formula; space group; case; method; remark; εs
rhombohedral Mg₂SrTeO₆; R-3; at 5 GPa; r2SCAN+D4; -; 11
rhombohedral IrCsO₂; R-3m; -; GGA-PBEsol; -; 13
cubic IrAsSe; P2₁3; -; GGA-PBEsol; -; 22
monoclinic AlAuS₂; C2/c; biaxial ε∥ = -0.75%, (001) plane; GGA-PBEsol; doubtful; 13
tetragonal NbLuYAsO₈; I-4m2; -; r²SCAN; -; 11
tetragonal Zn₃Be₂S₄Se; I-4m2; under +3.6% shear between [100] and [001]; GGA-PBEsol; -; 9
trigonal CdMg₂P₂; P3m1; -; GGA-PBEsol; doubtful; 26
monoclinic AlGaCaSe₂S₂; P2₁; biaxial ε∥ = +0.8%, (010) plane; r²SCAN; -; 10
rhombohedral PdSrCl₆; R-3; -; r²SCAN; -; 8
tetragonal LiCsSe; P4/nmm; -; GGA-PBEsol; -; 9
orthorhombic Cd₂MgTe₃; Cmc2₁; -; r²SCAN; -; 9
rhombohedral Ag₃K₃Sb₂; R-3m; -; GGA-PBEsol; doubtful; 14
monoclinic Zn₃MgNa₂KRbP₄; Cm; -; r2SCAN+D4; doubtful; 14
triclinic Ag₄TeS₇; P1; biaxial ε∥ = +3.6%, (001) plane; r²SCAN; -; 12
trigonal SnSrSeO₆; P312; -; r2SCAN+D3(BJ); -; 10
LiSnGaF6; P312; -; r²SCAN; -; 22
tetragonal Pt₂TiZrSi₂; P-4m2; -; GGA-PBEsol; doubtful; 22
K2Na2SeTe; P4mm; -; GGA-PBEsol; -; 9
rhombohedral Ag₆P₂O₆SeS; R3; -; r²SCAN; -; 10
orthorhombic Zn₃Cd₂S₄Se; Imm2; -; GGA-PBEsol; doubtful; 10
triclinic calcium pyrovanadate (Ca₂V₂O₇); P-1; +2% (001) biaxial strain, out-of-plane dimension fixed; GGA-PBEsol; -; 19
orthorhombic NaKRbCsS₂; Pmm2; -; r2SCAN+D3(BJ); -; 10
rhombohedral cadmium cyanamide (CdCN₂); R-3m; -1.5% [11-20] uniaxial strain; r²SCAN; -; 11
Na2AcYS4; P2/m; -; GGA-PBEsol; -; 15